First-principles data

Q: What does GGA-PBEsol give for substitutional C on the N site (C_N) in epsilon-Ti2N (P4_2/mnm, tetragonal) (1 out of 8)?
A: The density of states within about 0.4 eV of the Fermi energy is 0.516 states/eV per atom.

Q: What does HSE give for a neutral Cl vacancy defect (Vac_Cl) (1-fold site) in CsCl2 (P-1, triclinic) (calculated in a cell of 30 atoms) (remark: doubtful)?
A: The calculated maximum bandgap in the neighbourhood of the Fermi energy is 2.490 eV.

Task: estimate the DFT-LDA result for a neutral F interstitial in RbHgBiBr6 (P312) (27-atom cell, from the pure elements) (remark: doubtful: it includes the strain energy of another functional's geometry).
Answer: ΔE_f -1.26 eV

Q: What does rVV10 give for substitutional Pt on the Cu site (Pt_Cu) in orthorhombic CuGeO3 (1 out of 6) (remark: not the ground state)?
A: The ΔE_sub is 1.11 eV.

Task: estimate the MS-B86bl result for Co3PdNi (R3m, rhombohedral).
Answer: magnetic moment per atom 1.28 μ_B/atom

Q: What does HSE give for a (110)-oriented surface of TiSnS4 (Imma, orthorhombic) (5.0-Å-thick slab)?
A: The calculated lowest direct bandgap is 1.834 eV.

Task: estimate the r²SCAN result for neutral Cu on the Co site (Cu_Co) in TaCo2Cu (P4/mmm, tetragonal) (32-atom cell, μ_i = μ_i(pure element)).
Answer: ΔE_f 1.09 eV

Task: estimate the r²SCAN result for SrAl2Ge2O8 (P-3, trigonal).
Answer: C44 31.29 GPa, Poisson's ratio (Voigt–Reuss–Hill average) 0.316, polycrystalline P-wave velocity 6.329 km/s, speed of sound (shear waves, polycrystal) 3.282 km/s and Debye temperature Θ_D from the average sound velocity 447.0 K

Task: estimate the GGA-PBEsol result for N substituting for O (4-fold site) in BaSrSe2O8 (R-3) (12.5% N).
Answer: total magnetic moment per cell 1 Bohr magnetons and max. atomic spin moment m_s 0.580 Bohr magnetons

Task: estimate the HSE result for substitutional Pt on the Ni site (Pt_Ni) (next to 10 Ni and 2 Rh) in RhNi7 (Fm-3m, cubic) (1 out of 28) (remark: doubtful: the cells may be in different spin or electronic states, so their differences needn't come from the stated change).
Answer: density of states within about 0.4 eV of the Fermi energy 0.337 states/eV per atom, spin polarization near E_F -23.23 %, total magnetic moment per cell 27.12 Bohr magnetons and max. atomic spin moment m_s 1.081 Bohr magnetons

Q: What does r²SCAN give for a (100)-oriented surface of Bf-TiB (8.1-Å-thick slab)?
A: The work function is 3.87 eV.

Task: estimate the mTASK result for an ultrathin sheet of AsSe2 (C2/m, monoclinic) (3 layers thick).
Answer: ionisation energy 4.76 eV

Task: estimate the HSE result for substitutional Al on the Zn site (Al_Zn) (site 1 of 4) in ordered Mg0.125Zn0.875O (C2/m, monoclinic) (1 out of 21).
Answer: calculated maximum bandgap in the neighbourhood of the Fermi energy 2.716 eV and calculated highest occupied to lowest unoccupied eigenvalue gap 0.000 eV

Task: estimate the r²SCAN result for Ti2Ir2Co2ZnAl (P-4m2, tetragonal).
Answer: lattice parameter along the a axis 4.226 Å and unit cell dimension c 5.979 Å

Q: What does HSE06+D3 give for Zr4S3OH4Br4 (R3m)?
A: The m_e* is 1.47 mₑ.

Q: What does vdW-DF3-opt1 give for a (100)-oriented surface of RbK2I3 (Immm, orthorhombic) (10.0-Å-thick slab)?
A: The surface energy σ is 0.26 J/m^2.

Q: What does HSE give for ordered Sc2PSe0.5S0.5 (C2/c, monoclinic)?
A: The density of states within about 0.4 eV of the Fermi energy is 0.290 states/eV per atom and the Sc2PSe–Sc2PS mixing energy (Pmmn endmembers as reference) is 2.968 meV atom⁻¹.

Task: estimate the MACE-MPA-0 (machine-learned potential) result for BaCuSe2 (P4/nmm).
Answer: bulk modulus B_0 43 GPa

Task: estimate the HSE result for substitutional H on the F site (H_F) in K3SeO4F (I4/mcm, tetragonal) (1 out of 4).
Answer: ΔE_sub 5.07 eV

Q: What does GGA-PBEsol give for a neutral Ni vacancy defect (Vac_Ni) in Ni3Cu3S8 (R-3m, rhombohedral) (calculated in a cell of 28 atoms)?
A: The density of states within about 0.4 eV of the Fermi energy is 0.660 states/eV per atom.

Q: What does GGA-PBEsol give for a (10-10)-oriented surface of MgZrSb2 (P-3m1, trigonal) (7.1-Å-thick slab)?
A: The density of states within about 0.2 eV of the Fermi energy is 0.479 states/eV per atom.

Q: What does HSE give for substitutional Mg on the Zn site (Mg_Zn) in stannite Cu2ZnGeTe4 (1 out of 4)?
A: The calculated highest occupied to lowest unoccupied eigenvalue gap is 0.474 eV.

Q: What does r2SCANh give for Li substituting for Cu in chalcopyrite CuGaS2 (I-42d) (1 in 10)?
A: The calculated maximum bandgap in the neighbourhood of the Fermi energy is 2.149 eV and the calculated highest occupied to lowest unoccupied eigenvalue gap is 2.149 eV.
In experiments on undoped CuGaS2 (chalcopyrite, I-42d), the band gap is 2.4 eV (300 K).

Task: estimate the GGA-PBEsol result for a (010)-oriented surface of Ca2MnBiO6 (C2/m, monoclinic) (8.3-Å-thick slab) (remark: not the ground state).
Answer: surface energy σ 0.99 J/m^2